[r2SCAN meta-GGA] orthorhombic Ti3AlO in Cmcm, (1 3 0) facet: E_surf = 1.81 J m⁻²
[r2SCAN+rVV10] monoclinic Sn2As2Te5 in Cm, (1 0 1) facet: E_surf = 0.37 J m⁻²
[r2SCAN meta-GGA] double perovskite Sr2EuSbO6, (1 0 -1) facet: E_surf = 1.18 J m⁻²
[r2SCAN meta-GGA] LiNi4Zn8 in I4/mmm, (100) surface, no spin: E_surf = 1.33 J m⁻²